compound; space group; system; theory; result
trigonal FeIr2; P-3m1; Co-on-Fe substitution, 1 in 9; r2SCAN; substitution energy 0.06 eV
triclinic Pd5Bi2; P-1; neutral Pd-on-Bi antisite (11-fold site), 28-atom cell, Bi-rich; PET-MAD-S 1.6 (machine-learned potential); E_form 1.30 eV